Within HSE06@PBE, Ga3Nb3N8 [Pm] (+2% biaxial strain in the (100) plane) is found to have a calculated electronic band gap of 2.93 eV.
Within PBEsol, Sb2GaAs3 [Imm2] is found to have a density of 6.373 g cm⁻³, an average nearest-neighbor distance of 2.622 Å, a lattice parameter a of 4.018 Å, a unit-cell parameter b of 16.52 Å, a lattice parameter c of 4.223 Å and an average nearest-neighbor distance at the 4-coordinate Sb site of 2.781 Å.